Computed values

Sr4Zn2AlSi5 (strontium zinc aluminum silicide) (space group P-6m2, hexagonal) | r2SCAN | electronic DOS in a window of about ±0.4 eV centered on the Fermi energy: 0.355 states/eV per atom
Zr8C4O3 (space group C2/m, monoclinic), neutral C vacancy defect (Vac_C) (site 1 of 3), calculated in a cell of 30 atoms | r2SCAN | electronic DOS in a window of about ±0.4 eV centered on the Fermi energy: 0.417 states/eV per atom
Sc4GeN3 (space group P63/mmc, hexagonal), Sn-on-Ge substitution (Sn_Ge), 25% Sn doping | r2SCAN+SOC | electronic DOS in a window of about ±0.4 eV centered on the Fermi energy: 0.181 states/eV per atom
Ti-Co-Pt-Cu compound TiCoPtCu (space group Pmmm, orthorhombic), Au-on-Pt substitution (Au_Pt), 1 in every 8 substituted | optB88-vdW | electronic DOS in a window of about ±0.4 eV centered on the Fermi energy: 0.607 states/eV per atom
Ti3Se4 (titanium selenide) (space group P63/m, hexagonal) | r2SCAN | electronic DOS in a window of about ±0.4 eV centered on the Fermi energy: 0.595 states/eV per atom
Ag4Zn (space group C2/m), In substituting for Zn, 1 in 7 | r2SCAN+SOC | electronic DOS in a window of about ±0.4 eV centered on the Fermi energy: 0.252 states/eV per atom
Sr-Ca-Al compound Sr4CaAl9 (space group R-3m, rhombohedral), Ga-on-Al substitution (Ga_Al) (site 1 of 3), 3.7% Ga doping | HSE06 | electronic DOS in a window of about ±0.4 eV centered on the Fermi energy: 0.363 states/eV per atom
Sr-Zn-Hg-Al compound Sr2ZnHg2Al (space group P-6m2, hexagonal) | AM05 | electronic DOS in a window of about ±0.4 eV centered on the Fermi energy: 0.565 states/eV per atom